Computed values

PET-OMAD-S (machine-learned potential) gives Al₂GaIn₃N₆ [P3m1] (biaxial ε∥ = -1.2%, (0001) plane) a lowest zone-center optical phonon frequency (negative if imaginary) of 50.03 cm-1.
HSE06 hybrid DFT predicts that Ba3CaTe4 [Cmmm] (+2% biaxial strain in the (001) plane) has a computed lowest direct band-gap energy E_dir of 2.280 eV.
DFT (PBEsol) predicts that AlFe₄GaPt₄ [P2/m] has a formation energy from the elements of -0.34 eV per atom.
PET-OMAD-S (machine-learned potential) predicts that HfN₄Ti₂V [Cmmm] has a volume of 9.6 Å3/atom.
r2SCAN meta-GGA gives monoclinic Ba₂BiO₆Ta (biaxial ε∥ = +2%, (100) plane) a longest center-to-vertex distance in the Bi coordination polyhedron of 2.403 Å and a strain along the (100) plane normal of -1.232 %.
HSE06 hybrid DFT gives Cl₂Ge [P2₁2₁2₁] a computed lowest direct band-gap energy E_dir of 3.403 eV.
DFT (PBEsol) predicts that NiPt₂W [I4̄m2] has a ρ(300 K) of 17.1 uOhm cm.
AM05 predicts that CsCl-type CoZr (remark: not the ground state) has a near-Fermi-level density of states (DOS, window half-width ≈ 0.2 eV) of 1.140 states/eV per atom, an average electron speed at the Fermi level of 3.963 10⁵ m/s, a spin polarization P close to the Fermi level of -9.62 % and a maximum local spin moment of 0.336 μ_B.
HISS predicts that Al₆Ba₂CuPd [R3̄m] has a near-Fermi-level density of states (DOS, window half-width ≈ 0.2 eV) of 0.218 states/eV per atom.
HSE12s+SOC gives SiTa [P6̄m2] a computed electronic band gap of 0.00 eV.
r2SCAN+SOC predicts that BiCu₂LiS₄ [I4̄2m] has a volume of 20.9 Å3/atom.
HSE06 hybrid DFT gives Ruddlesden-Popper CdCl₄Rb₂ a computed lowest direct band-gap energy E_dir of 5.001 eV.
RS-DDH gives Al₃AsGa₂P₄ [Imm2] (under 2 GPa pressure) a computed electronic band gap of 2.15 eV.
r2SCAN meta-GGA gives CaGe₂Se₄Sr [P2/m] (biaxial ε∥ = +1.2%, (001) plane) an E_strain of 1.982 meV/atom and an average in-plane normal stress (+ tensile, − compressive) of 1.011 GPa.
rev-vdW-DF2 predicts that Ag₄La₃LuO₄ [I4mm] has a computed electronic band gap of 0.00 eV.
PET-OMAD-S (machine-learned potential) predicts that 2H-GaP (biaxial ε∥ = +1%, (112̄0) plane) has an E_strain of 2.094 meV/atom and an average in-plane normal stress (+ tensile, − compressive) of 1.626 GPa.